Calculated properties

With DFT-r2SCAN, we obtain for Hf2SiO in P63/mmc a formation energy per atom of -1.41 eV atom⁻¹.

Calculations on MgHfGa$_{2}$ in P4/mmm, No. 123 with DFT-HSE06 (remark: doubtful: it includes the strain energy of another functional's geometry) yield a formation energy per atom of -0.36 eV atom⁻¹.

With BLYP, we obtain for TaNbWMo3 in Pm (remark: doubtful: it includes the strain energy of another functional's geometry) a formation energy per atom of -0.09 eV atom⁻¹.

With MS2, we obtain for TiAgAl2 in P4/mmm (remark: doubtful: it includes the strain energy of another functional's geometry) a formation energy per atom of -0.30 eV atom⁻¹.

With DFT-r2SCAN, we obtain for Cs$_{3}$TaS$_{4}$ in I$\bar{4}$3m, No. 217 a formation energy per atom of -1.50 eV atom⁻¹.

With revTPSS, we obtain for InAl$_{4}$AsPSb$_{3}$ in Cm, No. 8 (remark: doubtful: it includes the strain energy of another functional's geometry) a formation energy per atom of -0.20 eV atom⁻¹.

With DFT-r2SCAN, we obtain for ferroelectric LiNbO$_{3}$ in R3c, No. 161 a formation energy per atom of -2.86 eV atom⁻¹. Experimentally, LiNbO3 (R3c) has a formation enthalpy of -1338 kJ/mol, or -2.774 eV/atom.

With DFT-r2SCAN, we obtain for Zr$_{2}$CSb in P6$_{3}$/mmc, No. 194 a formation energy per atom of -0.94 eV atom⁻¹.